{"formula": "α-cristobalite SiO₂(101) at a hydroxyl coverage of 4.9 nm⁻² (one OH per silanol Si)", "case": "reaction O-Si(SiCl3)Cl(OH)* + H2O → O-Si(SiCl3)(OH)2* + HCl (co-reactant's ligand exchange; following O-H* + Si2Cl6 → O-Si(SiCl3)Cl2* + HCl and then O-Si(SiCl3)Cl2* + H2O → O-Si(SiCl3)Cl(OH)* + HCl; the grafted Si is bonded to one O of the surface; SiCl3 = trichlorosilyl), slab area 1.63 nm² per cell", "xc": "HSE06-D3(BJ)//r2SCAN+rVV10 with a ωB97M-V cluster correction", "remark": "not checked against measurements", "adsorption energy before reaction (negative if bound) [eV]": -0.76, "reaction energy (from the separated reactants to the separated products) [eV]": -0.08, "reaction energy (from the separated reactants to the adsorbed products, before desorption) [eV]": -0.36, "desorption energy of the gaseous product [eV]": 0.28}
{"formula": "Si(100)-2×1 saturated with coadsorbed OH and H (one pair per dimer, all OH on one side of the row)", "case": "reaction O-H* + ZrCp(NMe2)3 → O-Zr(C5H5)(NMe2)2* + HNMe2 (first ligand exchange), slab area 1.18 nm² per cell", "xc": "rev-vdW-DF2//r2SCAN+rVV10", "remark": "not checked against measurements", "adsorption energy before reaction (negative if bound) [eV]": -1.06, "reaction energy (from the separated reactants to the separated products) [eV]": -1.47, "reaction energy (from the separated reactants to the separated products, at the best site found) [eV]": -1.72, "reaction energy (from the separated reactants to the adsorbed products, before desorption) [eV]": -1.69, "desorption energy of the gaseous product [eV]": 0.23}
{"formula": "H/Ge(111) at a coverage of one H on every top-layer Ge atom", "case": "etch step (*Ge)3GeH + NF2(g) → (*Ge)3Ge• + NHF2(g) (NF2• taking H), supercell cross-section 1.25 nm²", "xc": "HSE06-D3(BJ)//r2SCAN+rVV10 with a ωB97M-V cluster correction", "remark": "not checked against measurements", "adsorption energy before reaction (negative if bound) [eV]": -0.10, "reaction energy (from the separated reactants to the separated products) [eV]": -0.22, "reaction energy (from the separated reactants to the adsorbed products, before desorption) [eV]": -0.39, "desorption energy of the gaseous product [eV]": 0.17}